- Cu2VSe2S2 (space group Cmm2): DFT (LDA) (remark: doubtful: it includes the strain energy of another functional's geometry) E_form -0.46 eV atom⁻¹
- As2SSe2 (space group R-3m): PET-OMAD-S (machine-learned potential) (remark: doubtful: it includes the strain energy of another functional's geometry) E_form -0.13 eV atom⁻¹
- CoAsP (space group P21/c): WC (remark: doubtful: it includes the strain energy of another functional's geometry) E_form -0.51 eV atom⁻¹
- Fe12Ga2SiGe (space group I4/mmm): DFT-PBEsol E_form -0.20 eV atom⁻¹
- ordered HfSSe0.6Te0.4 (space group Cm): DFT (LDA) (remark: doubtful: it includes the strain energy of another functional's geometry) E_form -1.46 eV atom⁻¹
- NiMn3 (space group I4/mmm): DFT (LDA) (remark: doubtful: it includes the strain energy of another functional's geometry) E_form 0.01 eV atom⁻¹
- Rb2AgBr3Cl (space group Amm2): DFT (LDA) E_form -1.44 eV atom⁻¹
- TaTe4 (space group P4/mcc): DFT-PBEsol E_form -0.27 eV atom⁻¹
- ordered Y2Hf0.5Zr0.5C3 (space group C2/m): OFR2 (remark: doubtful: it includes the strain energy of another functional's geometry) E_form -0.49 eV atom⁻¹
- HfZrTi2As2 (space group Cmcm): PET-MAD-S 1.6 (machine-learned potential) E_form -1.06 eV atom⁻¹
- Ba4Si3GeN8 (space group P-4): PBEsol+D3(BJ) (remark: doubtful: it includes the strain energy of another functional's geometry) E_form -1.12 eV atom⁻¹
- Mo5Ti2Ta (space group P42/mmc): MACE-MPA-0 (machine-learned potential) E_form -0.12 eV atom⁻¹